Computed values

crystal, symmetry, case, theory, remark, result
AlN, -, "N self-interstitial (N_i), total magnetic moment 1 μB for q = 0 and 0 μB for q = -1", DD-r2SCAN, "other motions may carry the capture; such barriers missed their lab check, and real ones can be far lower", Marcus capture barrier (electron capture at charge 0) 0.78 eV
GaN, -, "complex formed by a Be dopant on a Ga site and a Ca dopant on a Ga site (Be_Ga–Ca_Ga), total magnetic moment 1 μB for q = +1 and 0 μB for q = 0", r2SCAN, "one charge would lose its carrier to a band; from an extrapolated curve; such barriers missed their lab check, and real ones can be far lower", Marcus capture barrier (electron capture at charge +1) 0.91 eV; classical capture barrier from the configuration-coordinate curves (hole capture at charge 0) 0.22 eV; Marcus capture barrier (hole capture at charge 0) 0.23 eV
β-Si3N4, P63/m, "C on Si's site next to C on Si's site, net spin 1 μB at charge -1 and 0 μB at charge -2, in a metastable form at charge -1", r2SCAN, "one charge is never the lowest (negative U); from an extrapolated curve; such barriers missed their lab check, and real ones can be far lower", Marcus capture barrier (hole capture at charge -2) 0.09 eV
Si, -, "complex formed by a substitutional Se impurity and a substitutional Te impurity (Se_Si–Te_Si), total magnetic moment 0 μB for q = +2 and 1 μB for q = +1", DD-r2SCAN, "such barriers missed their lab check, and real ones can be far lower", Marcus capture barrier (electron capture at charge +2) 1.12 eV
monoclinic Ga2O3, -, "Sr dopant on a Ga site (Sr_Ga), 6-fold O-coordinated Ga site, mean distance 2.00 Å, total magnetic moment 1 μB for q = +2 and 2 μB for q = +1", HSE06, "the same atoms are lower as another defect; the spin is unsure; may be a broken-symmetry spin state; the carrier changes its orbital on the way; the host also self-traps holes; from an extrapolated curve; such barriers missed their lab check, and real ones can be far lower", Marcus capture barrier (hole capture at charge +1) 0.14 eV
rutile TiO2, P42/mnm, "Pd on Ti's site, net spin 1 μB at charge +1 and 0 μB at charge 0", HISS, "the same atoms are lower as another defect; depends on the cell's size; from an extrapolated curve; such barriers missed their lab check, and real ones can be far lower", Marcus capture barrier (electron capture at charge +1) 0.94 eV
low quartz (SiO2), -, "oxygen divacancy (V_O–V_O), spin state with total moment 1 μB for defect charge +1 and 0 μB for defect charge 0, metastable form of the defect at charge +1", HISS, "one charge is never the lowest (negative U); the carrier changes its orbital on the way; such barriers missed their lab check, and real ones can be far lower", Marcus capture barrier (hole capture at charge 0) 0.00 eV
baddeleyite-type HfO2, -, "complex formed by a Ca dopant on a Hf site and a F interstitial (Ca_Hf–F_i), spin state with total moment 1 μB for defect charge -2 and 0 μB for defect charge -3, metastable form of the defect at charge -2", HSE06, "one charge is never the lowest (negative U); from an extrapolated curve; such barriers missed their lab check, and real ones can be far lower", Marcus capture barrier (electron capture at charge -2) 0.80 eV
baddeleyite (ZrO2), -, "Se dopant on an O site (Se_O), 3-fold Zr-coordinated O site, mean distance 2.09 Å, total magnetic moment 1 μB for q = +3 and 0 μB for q = +2", HISS, "it has rearranged away from the named sites; one charge is never the lowest (negative U); such barriers missed their lab check, and real ones can be far lower", Marcus capture barrier (electron capture at charge +3) 2.40 eV
4H-SiC, P63mc, "Al on Si's site, on the hexagonal site of Si, net spin 1 μB at charge 0 and 0 μB at charge -1", HSE06, "from an extrapolated curve; such barriers missed their lab check, and real ones can be far lower", Marcus capture barrier (hole capture at charge -1) 0.00 eV
HfZrO4, Pc, "complex formed by a Sc dopant on a Hf site and the O vacancy (Sc_Hf–V_O), O position, neighbour shell 2 Hf + 1 Zr averaging 2.11 Å, spin moment 0 μB at q = +1, 1 μB at q = 0", r2SCAN, "such barriers missed their lab check, and real ones can be far lower", Marcus capture barrier (electron capture at charge +1) 0.01 eV